{"formula": "CdO", "sg": "#160", "case": "uniaxial strain ∥ [0001]: +1%", "experimental value": "unstrained CdO (Fm-3m): optical gap 2.5 eV", "xc": "B3LYP+SOC", "theoretical band gap E_g [eV]": 1.34}